First-principles data

Task: estimate the DD-PBE0 on HSE06 geometries result for a pair made of a titanium substitutional on aluminum and a germanium substitutional on aluminum (Ti_Al–Ge_Al) in 2H-AlN (charge -1, spin 1/2, about Cs symmetry, nucleus: Al with 4 N at 1.80 to 1.91 Å, 3.05 Å from the atom with the most spin, mean of 2 alike).
Answer: ²⁷Al C_Q -6.52 MHz and Voronoi atomic spin population ρ 0.002 electrons